DFT (r2SCAN) run on Al3AuMg3Ge2 in P-62m, hexagonal finished: bulk modulus B = 83 GPa
DFT (r2SCAN) run on AlFe3Si2 in P4/mmm, tetragonal, lithium at an interstitial site finished: binding energy for single-Li insertion = -3.94 eV, single-Li insertion potential = -3.94 V, ΔV on adding one Li atom = 22.6 Å^3, change in total cell magnetisation on addition of one lithium atom = 5.45 μ_B
hybrid DFT (HSE06) run on Sr2Ga2GeO7 in P-421m finished: calculated minimum direct band gap = 4.83 eV
DFT (r2SCAN) run on scheelite-type sodium technetate(VII) finished: formation energy = -1.79 eV/atom